First-principles data

formula, case, theory, remark, result
polar orthorhombic (Pca21) Hf0.5Zr0.5O2 with Ho on 6.25% of the cation sites and compensating vacancies on 1.56% of the O sites, "stress-free, one quasi-random Hf15Zr15Ho2O63 cell, uniform polarization reversal with oxygen crossing the cation planes, through Pbcm", r²SCAN+rVV10, 4f levels left out, volume per cation site (TS) 33.12 Å³; calculated band-gap energy (at the transition state) 3.8 eV
zinc blende GaN with Be on 8.33% of the cation sites and Sn on 8.33% of the cation sites, "stress-free, one quasi-random Ga40Be4Sn4N48 cell", r²SCAN+rVV10, -, volume per cation 22.57 Å³
monoclinic P21/c HfO2 with 3.12% anion-site N doping and 1.56% of O sites vacant for charge compensation, "clamped to the polar phase's (001) plane at 0% biaxial strain, in its own lowest orientation, Hf32O61N2 cell", r²SCAN+rVV10, -, volume per cation 34.12 Å³; average biaxial film stress σf (compressive negative) -1.0 GPa
polar Pca2₁ phase of HfO2 with 12.5 cat.% Ti, "(111) film at -2% biaxial strain, one quasi-random Hf28Ti4O64 cell, uniform polarization reversal with oxygen crossing the cation planes, through Pbcm", r²SCAN+rVV10, -, volume per cation site (TS) 31.31 Å³; calculated band-gap energy (at the transition state) 3.5 eV
antipolar orthorhombic (Pbca) ZrO2 with Gd on 12.5% of the cation sites and compensating vacancies on 3.12% of the O sites, "clamped to the polar phase's (001) plane at +2% biaxial strain, in its own lowest orientation, one quasi-random Zr28Gd4O62 cell", r²SCAN+rVV10, -, volume per cation 35.30 Å³; average biaxial film stress σf (compressive negative) 5.9 GPa
polar orthorhombic (Pca21) Hf0.75Zr0.25O2 with Ga on 6.25% of the cation sites and compensating vacancies on 1.56% of the O sites, "stress-free, one quasi-random Hf23Zr7Ga2O63 cell, uniform polarization reversal with the polar and spacer layers swapping roles", r²SCAN+rVV10, the band's highest image may be no saddle; another path to the same state is lower, volume per cation site (TS) 35.63 Å³; calculated band-gap energy (at the transition state) 3.9 eV
"Sr-Ti co-doped h-BN-like AlN (8.33% Sr, 8.33% Ti of cation sites), constrained to be planar", "stress-free, one quasi-random Al40Sr4Ti4N48 cell", r²SCAN+rVV10, -, volume per cation 21.28 Å³; lattice parameter ratio c/a 1.273
B1-phase Al0.75Sc0.25N with Zn occupying 2.08% and Zr occupying 2.08% of cation sites, "stress-free, one quasi-random Al34Sc12ZrZnN48 cell", r²SCAN+rVV10, -, volume per cation 18.41 Å³
"gadolinium-doped Hf0.5Zr0.5O2, antipolar orthorhombic phase (Pbca), 12.5% of cation sites doped, 3.12% of oxygen sites vacant as compensation", "clamped to the polar phase's (001) plane at +2% biaxial strain, in its own lowest orientation, one quasi-random Hf14Zr14Gd4O62 cell", r²SCAN+rVV10, -, volume per cation 34.88 Å³; average biaxial film stress σf (compressive negative) 5.7 GPa
polar orthorhombic (Pca21) HfO2 with Ba on 6.25% of the cation sites and compensating vacancies on 3.12% of the O sites, "(001) film at 0% biaxial strain, one quasi-random Hf30Ba2O62 cell, uniform polarization reversal with oxygen crossing the cation planes, through Pbcm", r²SCAN+rVV10, -, volume per cation site (TS) 33.31 Å³; calculated band-gap energy (at the transition state) 4.0 eV
polar orthorhombic (Pca21) ZrO2 with S on 1.56% of the anion sites, "stress-free, Zr32O63S cell", r²SCAN+rVV10, -, volume per cation 34.18 Å³; mean polar shift of the anions from ideal fluorite positions 0.305 angstrom
"antipolar orthorhombic (Pbca) ZrO2 with La on 3.12% of the cation sites, Sc on 3.12% of the cation sites and compensating vacancies on 1.56% of the O sites", "stress-free, one quasi-random Zr30LaScO63 cell", r²SCAN+rVV10, -, volume per cation 33.90 Å³
"Be-Ti co-doped h-BN-like AlN (8.33% Be, 8.33% Ti of cation sites), constrained to be planar", "stress-free, one quasi-random Al40Be4Ti4N48 cell", r²SCAN+rVV10, -, volume per cation 19.39 Å³; lattice parameter ratio c/a 1.279
wurtzite ZnO with Cd on 25% of the cation sites, "(0001) film at 0% biaxial strain, one quasi-random Zn36Cd12O48 cell", r²SCAN+rVV10, -, volume per cation 25.30 Å³; lattice parameter ratio c/a 1.598; u_avg (wurtzite internal parameter) 0.3824; average biaxial film stress σf (compressive negative) 0.0 GPa
wurtzite-structure ZnO with 33.3% of its cation sites occupied by Mn, "stress-free, one quasi-random Zn32Mn16O48 cell", r²SCAN+rVV10, an electronic state is unsure, "volume per cation 24.37 Å³; lattice parameter ratio c/a 1.605; u_avg (wurtzite internal parameter) 0.3806; total spin magnetic moment per cell, from a ferromagnetic starting configuration 80 μB"
antipolar orthorhombic (Pbca) ZrO2 with Y on 12.5% of the cation sites and compensating vacancies on 3.12% of the O sites, "clamped to the polar phase's (001) plane at +2% biaxial strain, in its own lowest orientation, one quasi-random Zr28Y4O62 cell", r²SCAN+rVV10, -, volume per cation 35.12 Å³; average biaxial film stress σf (compressive negative) 6.0 GPa
Hf-doped wurtzite ZnO with Hf on 4.17% of cation sites and charge-compensating vacancies on 4.17% of cation sites, "stress-free, one quasi-random Zn44Hf2O48 cell, lowest unconstrained path found for polarization reversal in 48 formula units", r²SCAN+rVV10, -, volume per cation site (TS) 22.69 Å³; saddle-point c/a ratio 1.324; calculated band-gap energy (at the transition state) 1.4 eV
cubic (zinc blende) AlN with 6.25 cation% substitutional Mg and compensating N vacancies (2.08% of N sites), "stress-free, one quasi-random Al45Mg3N47 cell", r²SCAN+rVV10, -, volume per cation 21.19 Å³
polar orthorhombic (Pca21) Hf0.5Zr0.5O2 with Mg on 6.25% of the cation sites and W on 6.25% of the cation sites, "stress-free, one quasi-random Hf14Zr14Mg2W2O64 cell, uniform polarization reversal with the polar and spacer layers swapping roles", r²SCAN+rVV10, another path to the same state is lower, volume per cation site (TS) 35.20 Å³; calculated band-gap energy (at the transition state) 3.3 eV
polar orthorhombic (Pca21) ZrO2 with Be on 3.12% of the cation sites and compensating vacancies on 1.56% of the O sites, "(001) film at +2% biaxial strain, one quasi-random Zr31BeO63 cell, uniform polarization reversal with the polar and spacer layers swapping roles", r²SCAN+rVV10, -, volume per cation site (TS) 35.24 Å³; calculated band-gap energy (at the transition state) 4.2 eV
wurtzite Al0.67Sc0.33N with Ca on 2.08% of the cation sites and Si on 2.08% of the cation sites, "stress-free, one quasi-random Al30Sc16SiCaN48 cell, lowest unconstrained path found for polarization reversal in 48 formula units", r²SCAN+rVV10, -, volume per cation site (TS) 23.45 Å³; saddle-point c/a ratio 1.518; calculated band-gap energy (at the transition state) 3.2 eV
B1-phase GaN with Mg occupying 12.5% and Mo occupying 4.17% of cation sites, "stress-free, one quasi-random Ga40Mg6Mo2N48 cell", r²SCAN+rVV10, -, volume per cation 19.05 Å³
polar orthorhombic (Pca21) ZrO2 with Eu on 6.25% of the cation sites and compensating vacancies on 1.56% of the O sites, "stress-free, one quasi-random Zr30Eu2O63 cell", r²SCAN+rVV10, -, volume per cation 34.43 Å³; mean polar shift of the anions from ideal fluorite positions 0.258 angstrom
polar orthorhombic (Pca21) HfO2 with Ti on 6.25% of the cation sites, "clamped to the polar phase's (001) plane at 0% biaxial strain, in its own lowest orientation, one quasi-random Hf30Ti2O64 cell", r²SCAN+rVV10, -, volume per cation 32.82 Å³; average biaxial film stress σf (compressive negative) 0.0 GPa
co-substituted antipolar Pbca-Hf0.5Zr0.5O2 with Sc at a cation fraction of 3.12% and H at an anion fraction of 1.56%, "stress-free, one quasi-random Zr16Hf15ScO63H cell", r²SCAN+rVV10, -, volume per cation 33.24 Å³